Calculated properties

Calculations on an O vacancy holding two H (charge +2) in amorphous In-Ga-Zn oxide (In:Ga:Zn = 1:2:1) with r2SCAN meta-GGA (remark: not checked against measurements; a learned potential made the glass; with the core hole its sign may differ; some sites include a lasting rearrangement of the glass) yield a 1σ spread of the initial-state O 1s core-level shift over 8 defect sites, each averaged over O within 4 Å of the defect excluding hydroxyl O, referenced to the same atoms without the defect of 0.09 eV. Calculations on the gas-phase ligand substitution of PtF₆ with SiH₃N(CH₃)₂, giving Pt(N(CH₃)₂)F₅ and releasing SiH₃F with ωB97M-V on a saddle from the learned potential OrbMol-v2 (remark: not checked against measurements; DFT didn't confirm this saddle; strong spin-orbit coupling is left out) yield a triplet-path energy of transition state 1 of 2 relative to the isolated reactants (electronic, no ZPE) of -201.7 kJ/mol. Calculations on an O atom (bonded to 3 In and 1 Zn; 3.82 Å from the defect) at two interstitial H from a split H2 (charge 0; as one H on metal and a hydroxyl; the metals nearest to either H are In at 1.8 Å, Zn at 2.3 Å, Zn at 2.4 Å, In at 2.8 Å and In at 2.8 Å) in a-In-Zn-O (cation ratio In:Zn = 5:1) with r2SCAN meta-GGA (remark: not checked against measurements; a learned potential made the glass; with the core hole its sign may differ) yield an initial-state O 1s core-level binding energy shift relative to the O average in the defect-free film of 0.30 eV and an O 1s binding energy shift in the initial-state approximation, relative to the same atom without the defect of -0.05 eV. With r2SCAN+rVV10, we obtain for a shorted Zn₀.₆₇Mg₀.₃₃O thin-film capacitor (wurtzite structure, (0001) orientation) with MoN(0001) electrodes terminated by molybdenum (8 cation planes thick, ordered alloy with zigzag chains of the rarer cation, NiAs-type MoN strained to fit the film, single domain, planes counted from the interface that the polarization points away from) (remark: not checked against measurements; an interface reacted) an out-of-plane polar shift between the cation and anion sublattices at cation layer 1 of 0.93 Å, an out-of-plane polar shift between the cation and anion sublattices at cation layer 2 of 0.61 Å, an out-of-plane polar shift between the cation and anion sublattices at cation layer 3 of 0.61 Å, an out-of-plane polar shift between the cation and anion sublattices at cation layer 4 of 0.61 Å, an out-of-plane polar shift between the cation and anion sublattices at cation layer 5 of 0.60 Å and an out-of-plane polar shift between the cation and anion sublattices at cation layer 6 of 0.58 Å. Calculations on the vacancy-Li pair (Vac_{Ca}–Li_{Ca}) in CaF₂ (Fm-3m) (at the energy minimum of the migration path) with HSE06 hybrid DFT (remark: the pair may not be bound; not checked against measurements) yield a lowest principal value of the elastic dipole tensor for q = -3, E_F = E_VBM (positive = expansive) of 13.3 eV, a second-largest principal value of the elastic dipole tensor P_ij at q = -3 with the Fermi level at the valence band edge (positive sign for expansion) of 13.3 eV and a largest principal value of the elastic dipole tensor in charge state -3 with the Fermi level at the VBM (positive for lattice expansion) of 14.0 eV. Calculations on the surface reaction MoOCl(a) → MoO(a) + Cl(a) on the Si termination of Mo₃Si(110) in the presence of 14.8 preadsorbed Si atoms per nm² (A = 1.35 nm²) with optB88-vdW//rev-vdW-DF2 (remark: this method puts whole depositions too far uphill; an adsorbed state may be short-lived; the surface itself rearranges; the layer rearranges into a higher form than its reference, and a lower one may exist; the layer has a lower arrangement that the search missed) yield a reaction energy at infinite separation of the adsorbed species of -0.05 eV. With transition-state theory with Eckart tunneling on PW6B95-D3(BJ)//ωB97X-D3(BJ), we obtain for the gas-phase formation of ZnH₂ and SiH₃CH₂CH₃ from ZnH(C₂H₅) and SiH₄ via ligand exchange (remark: not checked against measurements) a log10 rate constant (cm3 molecule-1 s-1, 100 °C, high-P limit) of -30.8, a log10 rate constant (cm3 molecule-1 s-1, 200 °C, high-P limit) of -27.1, a log10 rate constant (cm3 molecule-1 s-1, 300 °C, high-P limit) of -24.6 and a log10 rate constant (cm3 molecule-1 s-1, 400 °C, high-P limit) of -22.8. With r2SCAN meta-GGA, we obtain for N_O defect near the interface between amorphous Al₂O₃ and the amorphous InGaZn₄O₇ beneath it (interface 1, depth 2.2 Å into a-InGaZn₄O₇, 4 zinc neighbors) (remark: one site in one model; the same calculation in HSE06 missed its lab check) an effective U for charge state 0 of 0.95 eV.